Relaxed structures from a DFT study of an O vacancy near the interface of HfO2 on Ge(001)

They can include metastable forms and reference structures, such as a clean host or a free molecule. Learned potentials proposed many of the starting structures, and made any amorphous part.

A reaction's end (Ge88H5Hf37O85, charge +1), relaxed in r2SCAN:
215
Lattice="11.3521 0 0 0 11.3521 0 -0.0988 -0.4446 27.7928" pbc="T T T"
Ge 0.383 2.499 0.533
Ge 5.843 7.98 0.508
Ge 11.073 8.828 0.453
Ge 2.687 0.087 0.612
Ge 8.145 5.567 0.564
Ge 8.741 0.004 0.734
Ge 5.148 3.261 0.675
Ge 3.343 5.034 0.671
Ge 9.838 7.058 1.692
Ge 7.081 9.799 1.746
Ge 4.243 1.394 1.947
Ge 1.507 4.127 1.975
Ge 4.228 6.907 1.984
Ge 1.32 9.925 1.961
Ge 10.114 1.414 2.094
Ge 6.953 4.118 2.074
Ge 11.316 5.635 3.172
Ge 5.687 11.236 3.231
Ge 2.791 8.435 3.275
Ge 8.504 8.43 3.272
Ge 8.526 2.769 3.379
Ge 2.824 2.696 3.469
Ge 5.667 5.615 3.502
Ge 0.044 11.271 3.528
Ge 7.112 1.265 4.724
Ge 9.953 4.24 4.72
Ge 1.389 6.993 4.69
Ge 4.261 9.843 4.695
Ge 4.25 4.141 4.842
Ge 7.127 7.054 4.801
Ge 9.91 9.804 4.781
Ge 1.454 1.327 4.92
Ge 5.717 2.705 6.178
Ge -0.008 2.802 6.196
Ge 2.809 5.592 6.161
Ge 8.55 5.619 6.186
Ge 0 8.383 6.169
Ge 5.676 8.455 6.172
Ge 2.904 11.229 6.222
Ge 8.521 11.242 6.179
Ge 4.322 1.302 7.635
Ge 9.929 1.344 7.589
Ge 1.428 4.194 7.616
Ge 7.144 4.15 7.58
Ge 4.254 7 7.571
Ge 9.968 6.977 7.643
Ge 1.435 9.809 7.58
Ge 7.133 9.828 7.601
Ge 0.02 -0.091 8.971
Ge 5.784 -0.094 9.024
Ge 2.873 2.762 8.989
Ge 8.56 2.768 9.043
Ge 5.694 5.565 8.973
Ge 2.83 8.387 9.002
Ge 8.558 8.42 9.029
Ge 0.024 5.561 9.069
Ge 4.325 9.8 10.324
Ge 1.406 1.367 10.38
Ge 4.299 4.155 10.434
Ge 7.147 6.948 10.404
Ge 9.991 9.851 10.447
Ge 7.176 1.333 10.468
Ge 10.006 4.127 10.522
Ge 1.414 7.004 10.475
Ge 2.934 -0.049 11.622
Ge 2.796 5.514 11.831
Ge 5.675 8.349 11.766
Ge 8.675 -0.019 11.891
Ge 5.767 2.767 11.862
Ge 8.577 5.583 11.885
Ge 0.017 8.436 11.923
Ge 0.046 2.665 11.994
Ge 1.649 9.896 13.095
Ge 7.112 9.881 13.059
Ge 4.231 1.334 13.156
Ge 4.265 6.866 13.197
Ge 7.417 3.919 13.319
Ge 1.364 4.266 13.379
Ge 10.041 6.936 13.398
Ge 9.95 1.323 13.612
Ge 5.95 5.522 14.314
Ge 5.519 11.081 14.431
Ge 8.247 8.288 14.478
Ge 3.254 8.665 14.489
Ge 0.542 0.087 14.632
Ge 2.737 2.63 14.622
O 6.827 7.126 14.714
Ge 9.406 3.435 14.941
Ge 11.278 5.499 14.986
O 4.501 9.799 15.224
H 0.975 6.704 15.318
O 1.552 1.412 15.421
H 6.219 0.449 15.621
H 1.401 9.626 15.974
O 5.804 5.173 16.082
O 2.506 8.554 16.116
O 3.534 2.856 16.188
O 8.034 8.727 16.236
O 0.758 10.388 16.152
O 2.99 5.667 16.374
O 8.849 2.934 16.637
O 8.402 5.857 16.788
Hf 6.662 7.053 16.82
O 3.817 0.233 17.259
O 4.889 7.753 17.275
O 11.19 8.018 17.307
Hf 1.756 6.902 17.367
O 9.764 10.985 17.406
Hf 2.261 1.496 17.609
O 5.719 2.947 17.563
Hf 7.443 4.128 17.629
Hf 3.996 4.471 17.551
Hf 4.009 9.448 17.586
O 7.685 0.658 17.749
Hf 5.729 0.949 17.814
O 5.971 10.17 17.781
O 0.134 5.698 17.968
Hf 8.024 9.941 17.986
O 2.081 3.407 18.076
Hf -0.061 9.87 18.082
O 0.465 0.925 18.283
Hf 9.505 1.592 18.266
Hf 9.72 6.879 18.338
O 5.857 5.522 18.465
O 7.637 7.726 18.541
O 2.248 8.544 18.591
O 2.707 5.743 18.884
O 10.419 3.355 19.073
O 8.347 5.292 19.076
O 9.689 9.066 19.08
O 7.983 2.792 19.165
Hf 0.784 4.308 19.294
O 2.742 1.165 19.63
O 4.062 9.915 19.61
O 5.511 0.884 19.771
O 4.114 3.778 19.818
O 0.743 10.161 19.896
Hf 6.762 6.457 19.984
O 7.603 10.375 19.992
O 9.993 0.806 20.113
O 10.201 6.41 20.242
Hf 0.856 0.791 20.536
Hf 8.94 3.978 20.546
O 5.973 8.195 20.563
Hf 2.476 9.166 20.69
Hf 4.295 2.099 20.842
O 1.119 2.797 20.803
Hf 3.33 5.456 20.827
Hf 5.721 10.296 20.756
O 1.145 5.422 21.014
Hf 9.267 10.441 21.121
O 3.288 7.39 21.284
O 7.777 5.429 21.417
O 5.291 5.804 21.487
O 10.38 3.731 21.947
O 1.967 10.895 21.92
Hf 10.979 6.83 22.024
O 9.465 8.625 21.994
O 7.982 3.01 22.148
O 0.872 8.4 22.11
O 4.107 9.565 22.087
O 10.853 -0.011 22.271
O 5.374 0.377 22.286
O 8.267 0.229 22.448
O 5.278 3.129 22.42
Hf 5.098 7.769 22.416
O 3.125 1.78 22.45
O 2.978 4.379 22.48
Hf 0.979 3.835 22.627
O 6.706 9.323 22.707
Hf 6.653 4.509 22.835
Hf 9.598 1.936 22.958
Hf 3.57 -0.075 23.317
O 9.521 6.47 23.42
O 6.731 6.791 23.386
Hf 0.546 9.972 23.404
O 0.284 2.093 23.544
O 0.611 5.674 23.514
Hf 8.325 8.218 23.7
Hf 6.705 -0.163 23.882
Hf 3.825 3.209 23.932
O 4.545 7.515 24.331
O 2.368 9.898 24.272
O 10.317 9.105 24.429
O 9.439 3.381 24.514
O 4.911 4.772 24.574
O 4.94 10.46 24.646
O 9.252 0.965 24.725
O 1.889 3.692 24.671
O 7.334 4.644 24.757
O 3.117 1.396 24.899
O 6.687 1.66 24.858
O 7.936 9.902 24.939
O 0.263 -0.117 25.143
Hf 9.305 5.396 25.125
Hf 1.139 1.727 25.34
Hf 6.052 6.347 25.311
Hf 1.423 5.709 25.456
O 8.089 7.051 25.502
Hf 3.588 8.871 25.57
O 2.114 7.528 25.657
Hf 9.717 10.602 25.657
Hf 8.234 2.382 25.816
O 10.976 5.706 26.171
O 11.139 2.482 26.69
O 5.167 7.829 26.66
O 2.646 4.981 26.886
H 0.259 8.044 26.907
O 8.588 4.143 26.98
O 8.471 0.591 27.064
H 5.543 2.449 27.05
O 3.303 9.982 27.199
O 1.561 0.926 27.578
O 6.662 6.074 27.596
O 9.848 9.776 27.616

A reaction's end (Ge88H5Hf37O85, charge +1), relaxed in r2SCAN:
215
Lattice="11.3521 0 0 0 11.3521 0 -0.0988 -0.4446 27.7928" pbc="T T T"
Ge 11.084 8.864 0.41
Ge 0.437 2.496 0.455
Ge 8.215 5.559 0.527
Ge 5.924 7.979 0.501
Ge 2.724 0.115 0.586
Ge 5.206 3.257 0.635
Ge 3.413 5.023 0.594
Ge 8.768 0.054 0.664
Ge 9.873 7.087 1.654
Ge 7.129 9.834 1.713
Ge 4.273 1.42 1.927
Ge 1.553 4.148 1.894
Ge 4.257 6.914 1.927
Ge 1.339 9.949 1.922
Ge 10.15 1.446 2.039
Ge 6.999 4.128 2.038
Ge -0.005 5.64 3.104
Ge 2.817 8.447 3.221
Ge 8.533 8.448 3.24
Ge 5.709 11.246 3.197
Ge 8.568 2.788 3.342
Ge 2.838 2.722 3.429
Ge 5.691 5.625 3.46
Ge 0.056 11.29 3.49
Ge 1.41 6.997 4.636
Ge 7.146 1.283 4.679
Ge 9.993 4.266 4.685
Ge 4.279 9.853 4.66
Ge 4.268 4.158 4.81
Ge 7.144 7.073 4.767
Ge 9.925 9.821 4.76
Ge 1.47 1.345 4.886
Ge 5.736 2.711 6.133
Ge 2.817 5.602 6.129
Ge 8.562 5.63 6.147
Ge 0.015 8.38 6.123
Ge 5.686 8.464 6.145
Ge 8.523 -0.096 6.157
Ge 0.008 2.807 6.171
Ge 2.913 11.238 6.188
Ge 7.149 4.162 7.545
Ge 4.26 7.009 7.544
Ge 1.444 9.802 7.543
Ge 4.339 1.314 7.599
Ge 9.948 1.345 7.567
Ge 1.443 4.196 7.596
Ge 9.969 6.995 7.611
Ge 7.125 9.849 7.588
Ge 0.012 -0.128 8.936
Ge 5.677 5.557 8.939
Ge 5.754 -0.093 9.027
Ge 2.89 2.756 8.961
Ge 8.558 2.768 8.999
Ge 0.019 5.568 9.035
Ge 2.832 8.389 8.984
Ge 8.552 8.437 9.002
Ge 1.425 1.319 10.316
Ge 7.178 1.339 10.438
Ge 4.296 4.164 10.438
Ge 7.111 6.972 10.352
Ge 4.284 9.812 10.356
Ge 9.99 4.134 10.479
Ge 1.409 7 10.453
Ge 9.991 9.85 10.462
Ge 2.854 -0.086 11.692
Ge 5.766 2.75 11.845
Ge 2.778 5.523 11.832
Ge 8.539 5.602 11.814
Ge 5.648 8.344 11.758
Ge 8.646 -0.016 11.884
Ge 0.047 2.62 11.867
Ge 0.016 8.408 11.923
Ge 4.253 1.306 13.143
Ge 7.107 9.861 13.06
Ge 4.21 6.911 13.22
Ge 1.566 9.852 13.219
Ge 7.373 3.982 13.282
Ge 1.384 4.117 13.293
Ge 9.97 6.94 13.361
Ge 10.032 1.308 13.525
Ge 5.902 5.567 14.307
Ge 5.514 11.053 14.428
Ge 8.233 8.299 14.52
Ge 2.74 2.529 14.611
Ge 10.898 5.05 14.552
Ge 3.196 8.68 14.603
O 6.779 7.168 14.747
Ge 0.439 0.01 14.777
Ge 9.198 3.226 14.934
O 4.484 9.819 15.289
O 1.653 1.253 15.433
H 6.223 0.434 15.61
H 0.119 5.504 15.883
O 5.733 5.192 16.073
O 3.451 2.877 16.216
O 2.509 8.583 16.249
O 2.9 5.691 16.329
O 8.055 8.752 16.277
O 0.131 10.694 16.421
O 8.842 2.921 16.761
O 8.357 5.843 16.757
Hf 6.6 7.067 16.837
O 11.205 7.896 17.099
H 0.048 0.659 17.181
O 3.876 0.32 17.301
O 4.844 7.786 17.341
Hf 1.749 6.92 17.387
O 5.707 2.928 17.533
Hf 3.967 4.538 17.53
O 7.809 0.562 17.593
Hf 2.28 1.622 17.606
Hf 7.398 4.12 17.632
Hf 4.012 9.525 17.589
Hf 5.831 0.939 17.779
O 0.187 1.461 17.777
O 5.987 10.153 17.884
O 0.17 5.699 17.979
O 2.097 3.499 18.136
Hf 8.037 9.859 18.12
Hf 0.04 9.608 18.158
Hf 9.714 6.728 18.25
O 5.794 5.526 18.442
Hf 9.468 1.699 18.484
O 7.556 7.716 18.541
O 1.922 8.616 18.705
O 9.782 10.984 18.677
O 2.776 5.842 18.87
O 9.781 8.669 18.998
O 10.372 3.487 19.113
O 8.255 5.302 19.054
O 7.924 2.81 19.247
Hf 0.756 4.363 19.367
O 2.603 1.187 19.622
O 3.985 9.893 19.599
O 5.522 0.862 19.732
O 4.127 3.791 19.814
Hf 6.697 6.456 19.977
O 0.655 10.467 19.976
O 7.654 10.246 20.074
O 10.179 6.149 20.218
O 5.906 8.18 20.541
Hf 8.975 4.11 20.583
O 10.168 1.306 20.652
Hf 5.718 10.258 20.73
Hf 4.296 2.087 20.787
O 1.206 2.949 20.822
Hf 3.343 5.487 20.825
Hf 2.423 9.193 20.754
O 1.195 5.524 21.031
Hf 9.514 10.465 20.953
Hf 0.995 0.931 21.07
O 3.288 7.419 21.288
O 7.724 5.477 21.424
O 5.269 5.803 21.512
O 9.475 8.62 21.904
O 10.409 3.968 21.975
Hf 10.938 6.797 21.965
O 0.856 8.366 22.041
O 4.128 9.569 22.078
O 2.005 10.794 22.086
O 5.4 0.366 22.247
O 8.016 3.053 22.154
O 8.332 0.188 22.311
O 3.065 1.702 22.333
O 10.882 -0.274 22.406
O 5.251 3.088 22.391
Hf 5.102 7.771 22.447
O 2.985 4.413 22.494
Hf 0.961 3.948 22.641
O 6.688 9.287 22.681
Hf 9.612 1.873 22.764
Hf 6.644 4.485 22.841
O 0.398 1.962 23.215
Hf 3.642 -0.108 23.366
O 9.518 6.463 23.371
O 6.741 6.772 23.391
O 0.652 5.797 23.537
Hf 0.594 9.793 23.521
Hf 8.348 8.216 23.631
Hf 6.794 -0.138 23.777
Hf 3.817 3.226 23.886
O 4.546 7.459 24.348
O 2.458 9.855 24.343
O 9.608 3.399 24.451
O 4.98 4.715 24.522
O 10.328 9.006 24.477
O 9.309 0.968 24.591
O 1.8 3.666 24.614
O 5.03 10.467 24.638
O 6.766 1.675 24.742
O 7.412 4.583 24.74
O 3.107 1.413 24.835
O 7.972 9.906 24.853
O 0.289 -0.155 25.115
Hf 9.376 5.391 25.093
Hf 1.111 1.7 25.221
Hf 6.119 6.329 25.317
Hf 1.459 5.741 25.463
O 8.119 7.032 25.463
Hf 3.67 8.851 25.623
Hf 9.714 10.618 25.599
Hf 8.319 2.429 25.689
O 2.155 7.545 25.741
O 11.021 5.715 26.184
O 11.163 2.44 26.601
O 5.274 7.833 26.639
O 2.764 4.917 26.769
O 8.667 4.143 26.935
H 0.278 8.078 26.871
O 8.526 0.616 26.959
H 5.587 2.432 27.01
O 3.407 9.985 27.231
O 1.611 0.928 27.487
O 6.715 6.055 27.568
O 9.864 9.811 27.559

A reaction's end (Ge88H5Hf37O85, charge +1), relaxed in r2SCAN:
215
Lattice="11.3521 0 0 0 11.3521 0 -0.0988 -0.4446 27.7928" pbc="T T T"
Ge 11.031 8.838 0.412
Ge 0.407 2.464 0.458
Ge 8.149 5.519 0.547
Ge 5.853 7.955 0.519
Ge 8.717 0.041 0.646
Ge 2.673 0.061 0.598
Ge 3.363 5.002 0.616
Ge 5.15 3.228 0.676
Ge 9.809 7.058 1.668
Ge 7.077 9.813 1.712
Ge 4.21 1.38 1.944
Ge 1.496 4.12 1.909
Ge 1.289 9.907 1.938
Ge 10.091 1.431 2.03
Ge 4.199 6.889 1.957
Ge 6.94 4.101 2.075
Ge 11.296 5.622 3.133
Ge 5.661 11.224 3.215
Ge 2.757 8.416 3.26
Ge 8.478 8.435 3.253
Ge 2.789 2.702 3.446
Ge 8.51 2.753 3.37
Ge 5.637 5.607 3.487
Ge -0.002 11.275 3.485
Ge 7.078 1.258 4.714
Ge 9.926 4.244 4.703
Ge 1.351 6.978 4.677
Ge 4.223 9.839 4.682
Ge 4.213 4.14 4.831
Ge 7.088 7.063 4.785
Ge 9.871 9.814 4.768
Ge 1.407 1.33 4.891
Ge 5.677 2.704 6.167
Ge 11.305 2.803 6.188
Ge 2.768 5.586 6.16
Ge 8.515 5.628 6.17
Ge 11.313 8.389 6.15
Ge 5.632 8.454 6.169
Ge 2.857 11.234 6.206
Ge 8.466 11.233 6.185
Ge 4.269 1.312 7.628
Ge 9.878 1.348 7.578
Ge 1.382 4.195 7.623
Ge 7.097 4.161 7.566
Ge 4.206 7.004 7.57
Ge 9.918 7.004 7.634
Ge 1.393 9.809 7.576
Ge 7.061 9.834 7.624
Ge -0.03 -0.085 8.96
Ge 2.829 2.766 9.006
Ge 8.502 2.774 9.03
Ge 5.646 5.573 8.971
Ge 2.782 8.386 9.014
Ge 8.499 8.431 9.047
Ge 5.688 -0.092 9.052
Ge -0.024 5.593 9.057
Ge 1.356 1.358 10.383
Ge 7.074 6.962 10.424
Ge 4.22 9.81 10.387
Ge 7.102 1.347 10.46
Ge 4.249 4.181 10.45
Ge 9.945 4.162 10.482
Ge 1.37 7.009 10.502
Ge 9.942 9.875 10.454
Ge 2.778 -0.09 11.726
Ge 5.607 8.369 11.807
Ge 8.615 0.02 11.883
Ge -0.002 2.722 11.923
Ge 5.7 2.779 11.87
Ge 2.764 5.535 11.886
Ge 8.51 5.575 11.879
Ge -0.034 8.456 11.935
Ge 4.157 1.322 13.15
Ge 7.084 9.9 13.073
Ge 7.343 3.932 13.34
Ge 4.167 6.952 13.286
Ge 1.436 9.937 13.29
Ge 1.32 4.226 13.392
Ge 9.996 6.934 13.357
Ge 9.897 1.455 13.501
Ge 5.889 5.57 14.303
Ge 5.491 11.117 14.426
Ge 8.247 8.302 14.471
Ge 3.132 8.774 14.612
Ge 2.641 2.523 14.662
O 6.819 7.149 14.719
Ge 0.21 0.152 14.767
Ge 9.356 3.473 14.963
Ge 11.258 5.528 14.956
H 1.039 6.726 15.239
O 4.473 9.864 15.263
H 6.197 0.523 15.591
O 1.496 1.282 15.55
O 5.827 5.159 16.075
O 3.528 2.761 16.186
O 3.088 5.568 16.244
O 8.12 8.71 16.244
O 2.544 8.676 16.306
O 10.907 10.795 16.253
O 8.907 2.903 16.69
O 8.441 5.837 16.754
Hf 6.674 7.026 16.814
Hf 1.921 6.825 17.236
O 4.901 7.735 17.258
O 3.931 0.281 17.352
O 0.133 8.101 17.413
O 5.801 2.906 17.49
Hf 4.085 4.398 17.489
O 7.894 0.541 17.584
Hf 7.503 4.136 17.611
Hf 4.113 9.473 17.602
Hf 2.307 1.496 17.654
O 6.034 10.142 17.708
Hf 5.896 0.931 17.788
O 0.284 5.689 17.755
Hf 8.013 9.856 18.042
O 2.135 3.393 18.07
Hf 11.184 9.983 18.057
Hf 9.857 6.803 18.199
O 0.435 1.046 18.43
Hf 9.534 1.729 18.491
O 5.909 5.48 18.456
O 7.57 7.698 18.52
H 1.758 8.797 18.689
O 2.856 5.661 18.781
O 2.512 8.194 18.794
O 9.683 8.797 18.841
O 10.461 3.558 18.938
O 9.709 -0.272 19.074
O 8.414 5.289 19.067
O 7.981 2.801 19.184
Hf 0.862 4.41 19.238
O 4.088 9.9 19.644
O 1.113 10.144 19.588
O 2.79 1.18 19.679
O 5.635 0.826 19.75
O 4.241 3.701 19.776
Hf 6.827 6.427 19.975
O 7.515 10.139 19.985
O 10.419 6.364 20.052
Hf 0.925 0.886 20.564
Hf 9.121 4.02 20.556
O 5.949 8.121 20.587
O 10.027 1.786 20.678
O 1.173 2.885 20.737
Hf 4.412 2.046 20.826
Hf 3.46 5.405 20.759
Hf 2.562 9.094 20.849
Hf 5.708 10.227 20.817
O 1.361 5.473 20.936
Hf 9.236 10.223 21.017
O 7.884 5.443 21.419
O 3.377 7.309 21.373
O 5.392 5.732 21.489
O 10.554 4.443 21.906
O 9.37 8.439 21.879
O 1.98 10.866 21.936
O 10.857 -0.247 21.987
Hf 10.983 6.661 21.967
O 0.853 8.362 22.02
O 8.135 3.055 22.175
O 4.13 9.504 22.161
O 8.249 0.082 22.283
O 5.399 0.325 22.299
O 3.2 1.736 22.417
O 5.379 3.082 22.397
O 3.094 4.33 22.422
Hf 1.065 3.918 22.547
Hf 5.164 7.679 22.46
Hf 9.585 1.749 22.726
O 6.708 9.235 22.743
Hf 6.73 4.492 22.812
O 0.27 2.07 23.257
Hf 0.553 9.903 23.344
Hf 3.588 -0.099 23.359
O 6.774 6.681 23.429
O 0.858 5.798 23.472
O 9.622 6.45 23.496
Hf 8.355 8.132 23.724
Hf 6.762 -0.187 23.886
Hf 3.892 3.16 23.891
O 10.281 9.108 24.337
O 2.358 9.849 24.279
O 4.58 7.456 24.371
O 8.98 0.857 24.522
O 9.556 3.304 24.474
O 1.882 3.654 24.556
O 4.962 4.721 24.556
O 4.97 10.446 24.658
O 6.532 1.67 24.773
O 7.391 4.477 24.771
O 0.156 -0.052 24.945
O 3.062 1.363 24.866
O 7.91 9.8 24.959
Hf 9.378 5.302 25.142
Hf 1.079 1.766 25.164
Hf 1.516 5.716 25.419
Hf 6.069 6.277 25.358
O 8.113 6.94 25.517
Hf 8.139 2.452 25.63
Hf 3.632 8.855 25.592
Hf 9.661 10.624 25.58
O 2.164 7.525 25.758
O 11.068 5.637 26.127
O 11.207 2.471 26.607
O 5.208 7.804 26.66
O 2.775 4.877 26.773
H 0.206 8.024 26.869
O 8.473 0.609 26.951
O 8.617 4.089 26.969
H 5.544 2.417 27.05
O 3.357 9.963 27.216
O 1.521 0.833 27.521
O 9.833 9.8 27.544
O 6.642 6.016 27.593

A reaction's end (Ge88H5Hf37O85, charge +1), relaxed in r2SCAN:
215
Lattice="11.3521 0 0 0 11.3521 0 -0.0988 -0.4446 27.7928" pbc="T T T"
Ge 0.256 2.425 0.472
Ge 8.092 5.488 0.529
Ge 5.806 7.906 0.528
Ge 11.04 8.713 0.459
Ge 2.581 0.08 0.577
Ge 5.039 3.178 0.629
Ge 3.255 4.945 0.668
Ge 8.745 11.223 0.679
Ge 9.758 6.979 1.695
Ge 7.023 9.74 1.731
Ge 4.139 1.348 1.942
Ge 1.39 4.055 1.94
Ge 1.247 9.873 1.939
Ge 6.858 4.037 2.015
Ge 4.144 6.83 1.957
Ge 10.028 1.333 2.076
Ge 11.232 5.571 3.168
Ge 2.727 8.387 3.239
Ge 5.605 11.185 3.204
Ge 8.435 2.71 3.338
Ge 8.431 8.374 3.261
Ge 2.712 2.641 3.455
Ge 5.594 5.548 3.463
Ge 11.318 11.208 3.515
Ge 7.018 1.225 4.7
Ge 9.853 4.178 4.706
Ge 1.308 6.946 4.663
Ge 4.178 9.789 4.674
Ge 4.157 4.099 4.811
Ge 7.037 7.002 4.777
Ge 9.818 9.754 4.777
Ge 1.358 1.268 4.915
Ge 5.625 2.67 6.149
Ge 2.733 5.563 6.137
Ge 11.28 8.343 6.144
Ge 5.601 8.424 6.147
Ge 11.261 2.758 6.184
Ge 8.47 5.589 6.168
Ge 2.832 11.192 6.203
Ge 8.425 11.215 6.159
Ge 4.233 1.28 7.623
Ge 9.842 1.299 7.578
Ge 7.039 4.133 7.555
Ge 1.355 4.159 7.599
Ge 4.161 6.989 7.55
Ge 9.886 6.962 7.634
Ge 1.362 9.76 7.562
Ge 7.019 9.823 7.594
Ge 11.311 -0.131 8.942
Ge 5.601 5.573 8.945
Ge 5.652 -0.118 9.038
Ge 2.816 2.759 8.991
Ge 8.469 2.757 8.999
Ge -0.022 5.562 9.042
Ge 2.765 8.375 9.016
Ge 8.492 8.459 9.002
Ge 1.375 1.292 10.344
Ge 7.021 7.017 10.338
Ge 7.071 1.331 10.422
Ge 4.203 4.203 10.449
Ge 4.186 9.812 10.413
Ge 9.942 4.112 10.451
Ge 1.358 6.988 10.497
Ge 9.939 9.851 10.47
Ge 8.53 5.682 11.7
Ge 2.79 -0.071 11.788
Ge 8.614 0.043 11.842
Ge 5.666 2.772 11.797
Ge 5.59 8.386 11.807
Ge 0.018 2.621 11.859
Ge 2.766 5.591 11.925
Ge 0.036 8.48 11.941
Ge 7.089 9.935 13.03
Ge 7.274 4.103 13.075
Ge 4.172 1.395 13.192
Ge 1.328 4.115 13.301
Ge 9.935 6.994 13.276
Ge 4.149 7.027 13.368
Ge 1.456 9.962 13.399
Ge 10.017 1.299 13.513
Ge 5.948 5.688 14.265
Ge 5.638 -0.081 14.396
Ge 9.086 3.304 14.542
Ge 10.805 5.083 14.474
Ge 8.321 8.437 14.47
Ge 2.665 2.594 14.742
O 6.897 7.242 14.687
Ge 3.212 8.912 14.74
Ge 0.357 0.142 15.021
O 4.529 10.117 15.315
H 6.336 0.657 15.581
O 1.61 1.355 15.719
H 11.257 5.354 15.891
O 5.97 5.219 16.019
O 8.148 8.805 16.248
O 3.501 2.932 16.273
O 8.62 3.053 16.253
O 3.146 5.764 16.304
H 4.267 0.996 16.479
O 2.661 8.837 16.48
O 11.253 10.761 16.573
O 8.568 5.939 16.672
Hf 6.783 7.121 16.778
O 0.097 7.854 16.953
O 5.076 7.967 17.186
O 4.143 0.61 17.361
Hf 7.506 4.196 17.438
Hf 1.96 6.954 17.404
O 5.815 2.986 17.467
Hf 4.127 4.582 17.54
Hf 4.416 9.734 17.504
O 8.373 0.493 17.57
O 0.433 5.633 17.827
O 6.278 10.446 17.766
Hf 2.346 1.74 17.858
Hf 6.508 1.224 18.079
Hf 9.975 6.643 18.05
Hf 8.29 9.82 18.115
Hf 0.226 9.553 18.158
O 2.236 3.626 18.267
O 5.917 5.616 18.352
O 7.613 7.78 18.524
O 0.515 1.407 18.569
Hf 9.811 1.538 18.681
O 9.904 8.565 18.726
O 10.357 3.551 18.907
O 3.095 5.91 18.853
O 7.947 2.625 18.951
O 8.342 5.247 18.967
O 1.761 8.264 18.97
O 10.004 10.853 19.215
Hf 0.725 4.411 19.401
O 4.097 9.874 19.494
O 1.239 10.522 19.665
O 2.927 1.281 19.765
O 5.731 0.904 19.858
O 4.367 3.786 19.91
Hf 6.822 6.5 19.914
O 10.42 6.089 20.018
O 7.634 10.249 20.006
Hf 9.065 4.058 20.49
O 5.983 8.202 20.541
O 10.004 1.687 20.721
Hf 2.496 9.153 20.709
Hf 1.043 0.905 20.771
O 1.208 2.934 20.812
Hf 3.46 5.46 20.814
Hf 5.739 10.282 20.769
Hf 4.484 2.119 20.952
O 1.35 5.515 21.001
Hf 9.289 10.364 21.171
O 7.918 5.545 21.334
O 3.382 7.382 21.347
O 5.406 5.81 21.475
O 10.515 4.294 21.871
Hf 10.972 6.668 21.923
O 0.834 8.354 21.942
O 9.401 8.5 21.854
O 4.178 9.601 22.041
O 2.029 10.858 22.008
O 10.944 -0.246 22.11
O 8.06 3.116 22.058
O 5.416 0.401 22.323
O 8.295 0.238 22.428
O 3.168 1.778 22.446
Hf 5.146 7.779 22.413
O 3.066 4.415 22.539
O 5.356 3.169 22.606
Hf 1.049 3.936 22.621
Hf 6.769 4.592 22.747
O 6.748 9.338 22.68
Hf 9.577 1.903 22.815
O 0.301 2.048 23.281
Hf 3.613 -0.077 23.365
O 9.564 6.444 23.416
O 6.75 6.791 23.369
Hf 0.628 9.827 23.364
O 0.745 5.805 23.485
Hf 8.351 8.16 23.68
Hf 6.744 -0.18 23.912
Hf 3.825 3.261 24.015
O 2.462 9.762 24.21
O 4.578 7.518 24.325
O 10.349 9.027 24.338
O 9.476 3.378 24.413
O 9.467 0.893 24.621
O 1.783 3.66 24.637
O 7.292 4.694 24.661
O 4.988 10.486 24.68
O 3.027 1.38 24.892
O 6.922 1.589 24.906
O 4.761 4.779 24.882
O 8.007 9.871 24.896
O 0.364 -0.215 25.035
Hf 9.271 5.372 25.112
Hf 1.038 1.691 25.218
Hf 6.024 6.329 25.327
Hf 1.42 5.708 25.46
O 8.105 7.047 25.486
Hf 3.602 8.828 25.616
Hf 9.798 10.522 25.602
Hf 8.516 2.267 25.835
O 2.145 7.501 25.76
O 10.957 5.661 26.121
O 10.921 2.307 26.599
O 5.168 7.818 26.677
O 8.566 4.099 26.912
O 2.496 4.847 26.898
H 0.246 7.896 26.935
O 8.581 0.456 26.989
H 5.385 2.348 27.001
O 3.248 10.013 27.164
O 1.455 0.906 27.497
O 6.634 6.028 27.555
O 9.854 9.656 27.562
